Simulation summary

## interstitial H atom close to the interface between Al2O3 and 4H-SiC(0001), 0.4 Å into the amorphous Al2O3 from interface 2, the C face, (000-1), of 4H-SiC against Al2O3, bonded to 1 C at charge +1, bonded to 1 C at charge -1
r²SCAN results
remark: one site in one model; a metastable level in HSE06; the H stays a proton, with its electrons on the stack's own atoms; the same calculation in HSE06 missed its lab check
E(+1/0) − EV in terms of the 4H-SiC valence band edge: 1.76 eV

## a single Sn adatom on Pt(111)
RPBE results
remark: the same calculation in r2SCAN+rVV10 missed its lab check on barriers
activation energy for adatom hopping along the easiest direction: 0.161 eV

## aqueous reaction SiF3-NHSiH3 + HF2⁻ (Si–N scission, SiN_x cluster model), 2 further explicit waters, etchant at 1 mol/L, an alternative to the lowest path found, associative path
ωB97M-V/SMD//B3LYP-D4 results
remark: this method missed its lab check; ωB97M-V's Si-N barriers are far below those from measured etch rates
ΔG‡(25 °C, largest rise from reactants or any earlier minimum): 30.1 kJ mol⁻¹

## MgO (Fm-3m), B on O's site, neutral, 3 unpaired electrons, 1e20 defects/cm³
r²SCAN + T-matrix and Boltzmann transport results
remark: this method missed its lab check; leaves out scattering by the defect's spin or reorientation
⟨τph-def⁻¹⟩ at 2 THz (mass difference only): 0.0037 ns⁻¹
⟨τph-def⁻¹⟩ at 3 THz (mass difference only): 0.017 ns⁻¹
⟨τph-def⁻¹⟩ at 4 THz (mass difference only): 0.051 ns⁻¹
⟨τph-def⁻¹⟩ at 6 THz (mass difference only): 0.20 ns⁻¹
⟨τph-def⁻¹⟩ at 8 THz (mass difference only): 0.28 ns⁻¹
⟨τph-def⁻¹⟩ at 12 THz (mass difference only): 10 ns⁻¹

## the reaction Ru(C2H5)Cp(CO)2* → Ru(C2H5)Cp(CO)* + CO* on Ru(0001) precovered with 5.0 O per nm², 1.59 nm² cell
optB88-vdW//rev-vdW-DF2 results
remark: the same calculation in rev-vdW-DF2 missed its lab check on clean surfaces' barriers
intrinsic activation energy of the surface step, from the adsorbed reactant: 0.06 eV
apparent activation energy relative to the gas-phase reactant: -2.09 eV
change in apparent activation energy relative to the clean surface, both measured from the gas phase: 0.50 eV

## elementary step NH3* → NH2* + H* on CH2CHCH2-covered Ir(111) with 1.9 preadsorbed CH2CHCH2 per nm², 1.03 nm² cell
harmonic transition-state theory on optB88-vdW//rev-vdW-DF2 results
remark: the same calculation in rev-vdW-DF2 missed its lab check on clean surfaces' barriers; any barrier to entering the layer is left out
log10(sr) at 300 °C, with sr the reactive sticking coefficient without blocking by the layer: -4.1

## anatase O2Ti (I4_1/amd, no. 141), N(O)–Y(Ti) pair, charge +1, spin 1/2, about Cs symmetry, nucleus: Y with 5 O at 2.12 to 2.26 Å and 1 N at 2.42 Å, part of the defect, 2.42 Å from the atom with the most spin
HSE06 results
remark: the isotropic part lacks core polarization
⁸⁹Y Fermi contact coupling a_iso: 4.30 MHz
⁸⁹Y dipolar hyperfine coupling constant T (A∥ = A_iso + 2T): -0.55 MHz

## molecular O2 interstitial defect in amorphous InZnO (In/Zn = 1/3), mean over sites beside voids
HSE06 (relaxed in HSE06) results
remark: a learned potential made the glass; not checked against measurements, and a related check on crystals missed
correlation energy U including structural relaxation: 0.47 eV

## non-crystalline SiO2 having 1.4 free OH groups per nm² of surface, one impact of a neutral 50 eV Ar atom, incident at 55° from the normal, on a line that passes 1.36 Å from O 3.6 Å below the top and 1.60 Å from O 4.2 Å below the top, slab at 0 K, at the moment of the greatest force on the projectile
PBEsol on r²SCAN geometries results
remark: not checked against measurements; one trajectory, not a mean; a learned potential made the glass
potential energy change ΔE_pot from the resting slab and far-off projectile: 19.55 eV

## GaF3 in the amorphous phase, reaction Ga(PMe3)2* + 3 F* → Ga vacancy + GaF3(PMe3)2(g) at a top Ga atom (originally bonded to 5 F), 1.39 nm² cell
RPBE//r²SCAN+rVV10 results
remark: not checked against measurements; one site of one small amorphous model
desorption energy of the volatile etch product: 1.23 eV

## the reaction CH2C(O)CHCCH* → CH2CCHCCH* + O* on Al/Ir-terminated IrAl(110) precovered with 11.7 Al per nm², 1.02 nm² cell
harmonic transition-state theory on RPBE//rev-vdW-DF2 results
remark: the surface itself rearranges; an adsorbed state may be short-lived
log10 kb (s⁻¹ per site, unit coverages) at 300 °C: -2.7

## Mg at the Σ11 (332)[1-10] STGB in fcc Al, 0.89 solute atoms per nm²
r²SCAN results
remark: this method missed its lab check
segregation energy at the most favorable segregation site, referenced to the lowest-energy bulk Al site (negative means segregation is favorable): -0.25 eV

## gas-phase dissociative ionization e⁻ + ZrCl(NMe2) → ZrCl + NMe2⁺ (rearranged) + 2 e⁻
CCSD(T)//ωB97X-D3(BJ) results
remark: not checked against measurements; a ground state's spin is unsure
0 K thermochemical threshold energy: 9.96 eV

## the reaction Al(Me-amd)Cl* → Al(Me-amd)* + Cl* on Al/Ru-terminated RuAl(110), Me-amd: N,N'-dimethylacetamidinate
RPBE//rev-vdW-DF2 results
remark: this method puts whole depositions too far uphill
reaction energy relative to isolated adsorbed species, without coadsorbate interactions: -0.23 eV

## tetragonal O3SrTi (I4/mcm, no. 140), Na(Sr)–Na(Sr) pair, charge -1, spin 1/2, about C1 symmetry, nucleus: Sr with 12 O at 2.63 to 2.92 Å, 2.92 Å from the atom with the most spin
PBEsol on HSE06 geometries results
remark: this charge is never the stable one; some of the distortion may be the host's own; the isotropic part lacks core polarization
isotropic hyperfine interaction constant A_iso for ⁸⁷Sr: 1.93 MHz
⁸⁷Sr anisotropic hyperfine coupling b (A∥ = a + 2b): -0.06 MHz

## gas-phase ion-pair formation e⁻ + VH(vinyl)3 → V(vinyl)3⁺ (rearranged) + H⁻ + e⁻
CCSD(T)//ωB97X-D3(BJ) results
remark: not checked against measurements; some of this molecule's thresholds have a large triples correction
0 K thermochemical threshold energy: 7.72 eV

## elementary step Al(CH3)3* → Al(CH3)2* + CH3* over Al/Ni-terminated NiAl(110) at an iPr-dad precoverage of 1.2 per nm², 1.64 nm² cell, iPr-dad: 1,4-diisopropyl-1,4-diazabutadiene
r²SCAN+rVV10//rev-vdW-DF2 results
remark: the same calculation in rev-vdW-DF2 missed its lab check on clean surfaces' barriers
intrinsic activation energy of the surface step, from the adsorbed reactant: 0.08 eV
reverse activation barrier from the separately adsorbed products: 0.40 eV
apparent activation energy relative to the gas-phase reactant: -1.07 eV

## elementary step H2O* → OH* + H* on N(CH3)2-covered Mo(321) with 3.6 preadsorbed N(CH3)2 per nm², 1.11 nm² cell
harmonic transition-state theory on rev-vdW-DF2 results
remark: this method missed its lab check on clean surfaces' barriers; any barrier to entering the layer is left out
log10(sr) at 300 °C, with sr the reactive sticking coefficient without blocking by the layer: -0.3

## hydroxylated m-HfO2(-111) with 2.3 terminal and 2.3 bridging OH groups per nm², band of the skeletal bend at Mo bonded to Cl and four O (mixed with the skeletal bend at Hf bonded to seven O; one mode per cell) at the reacting site before the step O-H* + O-MoO2Cl* → (O)2MoO2* + HCl (earlier: MoO2Cl2 binds at O-H and loses Cl as HCl), 1.3 nm² cell
r²SCAN+rVV10 results
remark: other bonds also changed, which the equation doesn't show; less sure, as it couples to atoms that were held
weight of the assigned motion in the band: 55 %

## aqueous-phase Si-O bond breaking of the silylated oxide or low-k film cluster model Si(OH)3-OSi(CH3)3 by HF and H3O⁺ together, 3 further explicit waters, etchant at 1 mol/L, its parts already together, associative path
ωB97M-V/SMD//B3LYP-D4 results
remark: this method missed its lab check; the change with temperature is unreliable
ΔG‡(80 °C, largest rise from reactants or any earlier minimum): 77.5 kJ mol⁻¹
lg(k/s⁻¹) per bond from Eyring theory at 80 °C and c(preassociated etchant) = 1 mol/L: 1.4

## amorphous indium gallium zinc oxide with an atomic ratio of In:Ga:Zn = 2:1:3, O atom (bonded to 1 In and 2 Ga; 3.36 Å from the defect) at an O vacancy holding two H (charge +2; as one H on metal and a hydroxyl; the missing O was bonded to 3 In and 1 Zn; nearest metals In at 2.1 Å, In at 2.1 Å, Zn at 2.5 Å, In at 2.6 Å and Zn at 3.2 Å)
r²SCAN results
remark: such values missed their lab check; a learned potential made the glass
C_Q (e²qQ/h) of ¹⁷O: 4.80 MHz
asymmetry parameter of the nuclear quadrupole interaction: 0.30

## ZrS2 (P-3m1), 1T polytype
optB88-vdW results
length of lattice vector a: 3.678 Å
unit-cell parameter c: 5.863 Å
expt.: a = 3.661, c = 5.825 Å (CdI2 type)

## (110) face of GaP, otherwise bare, reaction AsH2C(CH3)3(g) + Cl* → AsHC(CH3)3* + HCl(g) (exchange with a surface group; the molecule's H atom bonds to the surface group's Cl atom, and the rest of the molecule stays on the surface) at a surface Ga atom, a neighbouring P bears H, 1.25 nm² cell
HSE06-D3(BJ)//r²SCAN+rVV10 results
remark: not checked against measurements; no saddle was found
Ea (from the adsorbed state): 1.96 eV

## MoO2Cl2* → MoOCl2* + O* over Si-terminated tetragonal MoSi2(112) in the presence of 4.0 N(CH3)2 per nm², 1.24 nm² cell
harmonic transition-state theory on rev-vdW-DF2 results
remark: this method missed its lab check on clean surfaces' barriers; the surface itself rearranges; any barrier to entering the layer is left out; may be too fast, as any rise to the separated fragments isn't counted
log10(sr) at 300 °C, with sr the reactive sticking coefficient without blocking by the layer: 0.0